Computed values

r²SCAN+rVV10 gives BaMg2Cu3 (P4/mmm) an electronic DOS in a window of about ±0.2 eV centered on the Fermi energy of 0.483 states/eV per atom.
r2SCAN gives Y2Pt3PdGa2 (P3m1) an electronic DOS in a window of about ±0.2 eV centered on the Fermi energy of 0.489 states/eV per atom.
PBEsol predicts that Mg2ZnAl (Amm2) has an electronic DOS in a window of about ±0.2 eV centered on the Fermi energy of 0.380 states/eV per atom, an average Fermi velocity of 9.200 10⁵ m/s, a Hill-averaged shear modulus GH of 25.79 GPa, an isotropic Young's modulus in the Voigt–Reuss–Hill (VRH) scheme of 66.81 GPa, a relative energy vs. the P63/mmc polymorph of -63.78 meV per atom and a Poisson's ratio (Hill) of 0.295.
r²SCAN+rVV10 gives Nb3Ru (Pm-3n) (uniaxial [111] strain of +0.5%) an electronic DOS in a window of about ±0.2 eV centered on the Fermi energy of 0.663 states/eV per atom, a strain energy Es of 0.215 meV per atom and a uniaxial stress (+ tensile, − compressive) of 0.826 GPa.
BLYP gives CaPdZnGa2 (I-4m2) (under 2.5 GPa pressure) an electronic DOS in a window of about ±0.2 eV centered on the Fermi energy of 0.463 states/eV per atom.
SCAN+rVV10 gives AuCu4Ni2 (P-1) an electronic DOS in a window of about ±0.2 eV centered on the Fermi energy of 0.514 states/eV per atom.
PBEsol predicts that Al2HfVN4 (R3m) (constrained to the Cr2HfVN4 lattice) has an electronic DOS in a window of about ±0.2 eV centered on the Fermi energy of 0.233 states/eV per atom.
r²SCAN-L gives Sr2Zn3Al5 (P-4m2) (+3% biaxial strain in (110), no Poisson relaxation) (remark: doubtful) an electronic DOS in a window of about ±0.2 eV centered on the Fermi energy of 0.372 states/eV per atom.
PBEsol predicts that Mn5Al2 (R-3m) (remark: doubtful) has an electronic DOS in a window of about ±0.2 eV centered on the Fermi energy of 0.949 states/eV per atom, a spin polarization around the Fermi energy of 38.82 % and a largest local spin magnetic moment μ_spin of 2.222 μ_B.
r²SCAN+rVV10 gives TiMnIrCu (P4_2/mmc) (remark: doubtful) an electronic DOS in a window of about ±0.2 eV centered on the Fermi energy of 0.413 states/eV per atom, a spin polarization around the Fermi energy of -79.20 % and a largest local spin magnetic moment μ_spin of 3.519 μ_B.
PBEsol predicts that Cu2CrGeSe4 (I-42m) ((001)-plane biaxial strain: +3%) has an electronic DOS in a window of about ±0.2 eV centered on the Fermi energy of 0.373 states/eV per atom, a spin polarization around the Fermi energy of 82.58 %, a largest local spin magnetic moment μ_spin of 3.280 μ_B, a strain energy Es of 5.587 meV per atom and a mean in-plane normal stress in the tension-positive convention of 1.574 GPa.
revTPSS predicts that HfMgTi2P2 (I4mm) (remark: doubtful: the average over energy may be far from the value at the Fermi level itself, and can even change the other way) has an electronic DOS in a window of about ±0.2 eV centered on the Fermi energy of 0.895 states/eV per atom.
LDA gives Ta3In2 (R-3m) (at 2 GPa) an electronic DOS in a window of about ±0.2 eV centered on the Fermi energy of 0.608 states/eV per atom.
BLYP predicts that PtGe3Ni2Si3 (Amm2) (under 4 GPa pressure) (remark: doubtful) has an electronic DOS in a window of about ±0.2 eV centered on the Fermi energy of 0.379 states/eV per atom.
PBEsol gives ZrAgZn (P-62m) (under +1.2% shear between [0001] and [1-100]) an electronic DOS in a window of about ±0.2 eV centered on the Fermi energy of 0.812 states/eV per atom, a strain energy Es of 0.332 meV per atom and a shear stress σs of 0.537 GPa.
LDA (VWN) gives Os4Pt5 (I4/mmm) an electronic DOS in a window of about ±0.2 eV centered on the Fermi energy of 0.965 states/eV per atom.
rev-vdW-DF2 predicts that SnZr2Se3Te3 (P3m1) has an electronic DOS in a window of about ±0.2 eV centered on the Fermi energy of 0.209 states/eV per atom.
PBEsol predicts that Au2Ga2C3 (R3m) has an electronic DOS in a window of about ±0.2 eV centered on the Fermi energy of 0.405 states/eV per atom.
HSE06 gives Sc3Al (Pm-3m) (constrained to the Sc3Sn lattice) an electronic DOS in a window of about ±0.2 eV centered on the Fermi energy of 1.132 states/eV per atom, an average Fermi velocity of 3.323 10⁵ m/s, a Hill-averaged shear modulus GH of 38.02 GPa, an isotropic Young's modulus in the Voigt–Reuss–Hill (VRH) scheme of 92.93 GPa, an elastic constant C11 of 92.86 GPa and an elastic constant C12 of 37.13 GPa.
MS0 gives Sc3O (P6_322) an electronic DOS in a window of about ±0.2 eV centered on the Fermi energy of 1.221 states/eV per atom.
LDA predicts that IrCu4Ag (P3m1) (uniaxial [11-20] strain of +2%) (remark: doubtful: the average over energy may be far from the value at the Fermi level itself, and can even change the other way) has an electronic DOS in a window of about ±0.2 eV centered on the Fermi energy of 0.501 states/eV per atom.
HSE03 predicts that TiMnIrNi (P4_2/mmc) (constrained to the TiMnIrRu lattice) has an electronic DOS in a window of about ±0.2 eV centered on the Fermi energy of 0.366 states/eV per atom, a spin polarization around the Fermi energy of 93.33 % and a largest local spin magnetic moment μ_spin of 4.227 μ_B.
WC gives TiAgAl3 (P3m1) (at 15 GPa) an electronic DOS in a window of about ±0.2 eV centered on the Fermi energy of 0.577 states/eV per atom.
r2SCAN gives B2 MnPd (Pm-3m) ((001)-plane biaxial strain: -1.2%) (remark: not the ground state) an electronic DOS in a window of about ±0.2 eV centered on the Fermi energy of 0.451 states/eV per atom, an average Fermi velocity of 5.757 10⁵ m/s, a spin polarization around the Fermi energy of -37.98 %, a largest local spin magnetic moment μ_spin of 4.257 μ_B, an orbital part of the moment on the most strongly magnetic element of 0.000 μ_B and a mean in-plane normal stress in the tension-positive convention of 1.598 GPa. Experimentally, unstrained MnPd (CuAuI type, P4/mmm) has an ordered moment of 4.4 μB (for Mn, 298 K, neutron diffraction).